Computed values

stannite Cu2HgSnSe4 (I-42m), neutral Cu vacancy / r2SCAN meta-GGA / change in net spin moment caused by a single vacancy 0.00 μ_B
AlCo4Fe3 (Im-3m, No. 229), neutral vacancy on the cobalt sublattice / r2SCAN meta-GGA / change in net spin moment caused by a single vacancy -2.67 μ_B